First-principles data

La2Sn2O7 (lanthanum stannate) in P-1
functional: DFT (r2SCAN)
D_calc: 6.41 g/cm3
decomposition energy (negative if stable): 178 meV per atom
E_coh per atom: 5.75 eV per atom

CsCl-type MgRh
functional: DFT (r2SCAN)
D_calc: 7.17 g/cm3
decomposition energy (negative if stable): -42 meV per atom
E_coh per atom: 4.04 eV per atom
DOS at the Fermi level: 0.45 per eV per atom

GeSiSn2 in I-42d
functional: DFT (r2SCAN)
enthalpy of formation: 0.1 eV per atom

SiSe2 (silicon(IV) selenide) in Fdd2, gap: HSE06, wavelength: 589, thickness: 500
functional: r²SCAN with independent particles and HSE06's gap, at long wavelengths
static refractive index in the independent-particle approximation: 2.42
Δn(ω→0) in the IPA: 0.073